Within PET-OMAD-S (machine-learned potential), ZrVN₂ (space group R3̄m, No. 166) is found to have a formation energy of -1.49 eV atom⁻¹.
Mg₄TiSnO₈ (space group P2/m, No. 10) was studied in MACE-MPA-0+D3(BJ) (machine-learned potential), where its formation energy equals -2.76 eV atom⁻¹.